We ran r2SCAN+rVV10 on rock-salt RbBr (Fm-3m) and found that its net magnetic moment μ is 0.00 μB per atom. We ran PBEsol on Sr2Cu6P5 (I4/mmm) and found that its net magnetic moment μ is 0.00 μB per atom. When silver ditungstate (P-1, triclinic) is calculated with r2SCAN, the net magnetic moment μ is 0.00 μB per atom. We ran r2SCAN on Sc15OsMo8O48 (Fmm2, orthorhombic) (remark: the magnetic order is undecided) and found that its net magnetic moment μ is 0.01 μB per atom.